Rh4YSr2Sb3 in P-4m2, neutral strontium self-interstitial (Sr_i), 30-atom cell, from the pure elements; r²SCAN; defect formation energy 3.25 eV
Rh3La2Ge in R-3m, neutral vacancy on the germanium sublattice (V_Ge), 24-atom cell, from the pure elements; r2SCAN+D3(BJ); defect formation energy 3.09 eV
Cd4S3Se in Pm, neutral vacancy on the selenium sublattice (V_Se), 32-atom cell, from the pure elements; r2SCAN+rVV10; defect formation energy 2.82 eV
YbNi2Si2 in I4/mmm, neutral Yb vacancy, 25-atom cell, from the pure elements; BEEF-vdW (remark: doubtful: it includes the strain energy of another functional's geometry); defect formation energy 3.64 eV
ZnCd3Mg2Se6 in Cm, neutral vacancy on the magnesium sublattice (V_Mg) (site 1 of 2), 36-atom cell, from the pure elements; r²SCAN; defect formation energy 5.42 eV
InTaO4 (indium tantalate) in Pnc2, neutral oxygen self-interstitial (O_i), 24-atom cell, from the pure elements; r²SCAN; defect formation energy 2.00 eV
CuRh9Ti2 in P4/mmm, neutral vacancy on the rhodium sublattice (V_Rh) (site 4 of 4), 48-atom cell, from the pure elements; HSE (remark: doubtful: it includes the strain energy of another functional's geometry); defect formation energy 2.24 eV
Zr2NiAl8 in P4/mmm, neutral Al vacancy (site 3 of 3), 44-atom cell, from the pure elements; PET-OMAD-S (machine-learned potential); defect formation energy 1.31 eV
BaGeAs2O8 in C2/m, neutral germanium self-interstitial (Ge_i), 36-atom cell, from the pure elements; r2SCAN-L (remark: doubtful: it includes the strain energy of another functional's geometry); defect formation energy 1.18 eV
In5CsS8 in C2/m, neutral vacancy on the indium sublattice (V_In) (site 2 of 3), 28-atom cell, from the pure elements; GGA-PBEsol (remark: doubtful); defect formation energy 3.72 eV
Li2PtF6 in P42/mnm, neutral F vacancy (site 1 of 2), 36-atom cell, from the pure elements; HSE (remark: doubtful: it includes the strain energy of another functional's geometry); defect formation energy 3.06 eV
AgPdSr2 in P21/m, neutral vacancy on the palladium sublattice (V_Pd), 32-atom cell, from the pure elements; GGA-PBEsol; defect formation energy 1.18 eV
Sc5AsSe4 in Immm, neutral Sc vacancy (site 2 of 3), 30-atom cell, from the pure elements; DFT-LDA (remark: doubtful: it includes the strain energy of another functional's geometry); defect formation energy 1.08 eV
Al2Cs2P2S in C2/m, neutral phosphorus-on-sulfur antisite defect (P_S), 35-atom cell, from the pure elements; r2SCAN+rVV10; defect formation energy 2.83 eV
Mg3AuN in Pm-3m, neutral Mg interstitial, 40-atom cell, from the pure elements; GGA-PBEsol (remark: doubtful); defect formation energy 2.57 eV
MgIrRhAl in F-43m, neutral Al-on-Ir antisite, 32-atom cell, from the pure elements; r²SCAN (remark: doubtful); defect formation energy 0.87 eV
TiTa5Pt2 in P-4m2, neutral Ta vacancy (next to 2 Ti), 32-atom cell, from the pure elements; MACE-MPA-0 (machine-learned potential); defect formation energy 2.71 eV
Ag4GaSn in C2/m, neutral Sn interstitial, 24-atom cell, from the pure elements; PET-OMat-S (machine-learned potential); defect formation energy 1.01 eV
Pd5LaCaAs2 in P4/mmm, neutral vacancy on the palladium sublattice (V_Pd) (12-fold site), 36-atom cell, from the pure elements; MACE-MPA-0 (machine-learned potential); defect formation energy 0.57 eV
Al2S3 (aluminium sulphide) in I41md, neutral vacancy on the sulfur sublattice (V_S) (2-fold site), 40-atom cell, S-rich; DFT-LDA (remark: doubtful: it includes the strain energy of another functional's geometry); defect formation energy 3.29 eV
Sc2Pt2In in P4/mbm, neutral Pt vacancy, 30-atom cell, from the pure elements; HSE (remark: doubtful: it includes the strain energy of another functional's geometry); defect formation energy 2.22 eV
Zn8S4Se3Te in Pmm2, neutral vacancy on the selenium sublattice (V_Se) (site 2 of 2), 32-atom cell, from the pure elements; HSE; defect formation energy 3.70 eV
Zn3Cd2S5 in Cm, neutral vacancy on the cadmium sublattice (V_Cd) (site 1 of 2), 30-atom cell, from the pure elements; DFT-LDA (remark: doubtful: it includes the strain energy of another functional's geometry); defect formation energy 4.00 eV
CsLiI2 in P4/nmm, neutral I interstitial, 64-atom cell, from the pure elements; r²SCAN; defect formation energy 1.09 eV
AuAsO3 in C2/m, neutral vacancy on the oxygen sublattice (V_O) (2-fold site), 30-atom cell, from the pure elements; SevenNet-l3i5 (machine-learned potential); defect formation energy 2.10 eV
PbLi2K2O4 in C2/m, neutral potassium self-interstitial (K_i), 27-atom cell, from the pure elements; HSE (remark: doubtful: it includes the strain energy of another functional's geometry); defect formation energy 2.44 eV
AuRh2La2 in Cmmm, neutral vacancy on the gold sublattice (V_Au), 25-atom cell, from the pure elements; BEEF-vdW (remark: doubtful: it includes the strain energy of another functional's geometry); defect formation energy 1.98 eV
Ga2SeS, neutral selenium-on-gallium antisite defect (Se_Ga) (next to 1 Ga, 1 S and 2 Se) in a sheet, 32-atom cell, from the pure elements; r²SCAN; defect formation energy 3.13 eV
orthorhombic KCNS, neutral vacancy on the potassium sublattice (V_K), 32-atom cell, from the pure elements; DFT-LDA (remark: doubtful: it includes the strain energy of another functional's geometry); defect formation energy 4.20 eV
Ni2ScSi in P63/mmc, neutral vacancy on the nickel sublattice (V_Ni), 32-atom cell, from the pure elements; GGA-PBEsol; defect formation energy 1.59 eV
MoNb3S7Se in R3m, neutral vacancy on the sulfur sublattice (V_S) (site 4 of 7), 36-atom cell, from the pure elements; r2SCAN+SOC (remark: doubtful: it includes the strain energy of another functional's geometry); defect formation energy 2.25 eV
Al2Ga6P5As3 in Pm, neutral phosphorus self-interstitial (P_i), 32-atom cell, from the pure elements; MS2 (remark: doubtful: it includes the strain energy of another functional's geometry); defect formation energy 3.30 eV